| formula | symmetry | case | functional | remark | result |
|---|---|---|---|---|---|
| GaSe | - | freestanding sheet | PBE0@PBE | - | theoretical E$_{gap}$ 3.26 eV |
| Si$_5$C$_2$Ge$_3$ | #5 | neutral antisite Ge on the Si sublattice (site 2 of 3), 30-site supercell, all Δμ = 0 relative to the elemental phases | PW91 | doubtful: it includes the strain energy of another functional's geometry | ΔE$_f$ 0.06 eV |
| Na$_2$PS$_3$ | #12 | substitutional Ca impurity at the Na site (site 2 of 2), 1 out of 12 | revPBE | - | theoretical maximum gap around the Fermi energy 2.377 eV; theoretical occupied-unoccupied gap 0.000 eV |
| TiAl$_4$(11-20) slab | #166 | 8.8 Å thick | DFT-r2SCAN | - | γ$_{surf}$ 1.32 J/m^2 |